Computed values

Cl at the Σ5 (001) twist grain boundary in fcc Ir, most stable site, one solute atom per 0.74 nm²
functional: r2SCAN meta-GGA
shortest Cl-Ir distance from the solute: 2.23 Å
Bader charge of the Cl solute: -0.35 e
Voronoi volume of the Cl solute: 16.1 Å³

reaction Ru(dmbd)(CO)3(g) + 15 O3(g) → Ru(s) + 9 CO2(g) + 5 H2(g) + 15 O2(g), dmbd: 2,3-dimethylbutadiene
functional: rev-vdW-DF2
remark: this method missed its lab check, putting depositions too far uphill
electronic reaction energy: -49.42 eV
reaction free energy with each gas at 1 bar (200 °C): -58.18 eV
reaction free energy with each gas at 1 bar (300 °C): -59.88 eV
reaction free energy with each gas at 1 bar (400 °C): -61.56 eV

gas-phase reaction e + GaFBr → GaBr + F⁺ + 2e
functional: ωB97M-V//ωB97X-D3(BJ)
remark: not checked against measurements
thermochemical threshold energy at 0 K: 20.51 eV

aqueous conversion of [Hf(C3H2O4)2(H2O)3] (distorted pentagonal bipyramidal, singlet, ligand bound by 4 carboxyl O) to [Hf(C3H2O4)(C3H3O4)(OH)(H2O)2] (pentagonal bipyramidal, singlet, ligand bound by 4 carboxyl O, protonated at carboxyl O), balanced by liquid water; ligand, in any protonation state: malonate
functional: LC-ωPBE-D3(BJ)/SMD//B3LYP-D4 with no outer waters
remark: not checked against measurements
standard Gibbs energy change at 25 °C: 6.9 kJ/mol

the reaction SiH4* + F* → SiH3* + HF* on Si-terminated MnP-type RhSi(011) (axes b < a < c)
functional: rev-vdW-DF2
remark: this method missed its lab check; only an estimate, as no saddle converged
activation barrier from the separately adsorbed reactants: 0.89 eV

solid Ga(iPr-guan)3, molecular crystal, space group P-1, 2 formula units per primitive cell, hypothetical packing copied from the In analogue
functional: rev-vdW-DF2
mean Ga-N bond length: 2.114 Å
shortest intermolecular H-H contact: 2.19 Å
shortest intermolecular C-H contact: 2.84 Å
shortest intermolecular C-C contact: 3.65 Å

one W atom on free-standing monolayer 1H-TaS2 with O in place of one S of the upper face
functional: rev-vdW-DF2
remark: the same calculation in r2SCAN+rVV10 missed its lab check
binding energy (at its deepest site, against the free atom, positive if bound): 7.46 eV
energy relative to the free atom (at the transition state for passing through): -4.44 eV
energy relative to bulk W (at its deepest site): 1.28 eV
energy relative to bulk W (at the transition state for passing through): 4.30 eV
energy relative to an adatom on the pristine sheet (at its deepest site): -1.20 eV
energy relative to an adatom on the pristine sheet (at the transition state for passing through): 1.83 eV

polar o-Hf0.5Zr0.5O2 with 6.25% of the cations replaced by Sn, (001) film at 0% biaxial strain, one quasi-random Hf15Zr15Sn2O64 cell, single domain, axis 1 the long one and 3 along the polarization as counted from fluorite
functional: r2SCAN meta-GGA
remark: not checked against measurements
piezoelectric constant d33,f of a clamped film (along its normal): -4.79 pm/V